Simulation summary

[PBE] Zr2Ir [I4/mcm, no. 140]: volume = 20.4 Å³ per atom
[PBE] BaSc3Sb2 [P4/nmm, no. 129]: volume = 30.3 Å³ per atom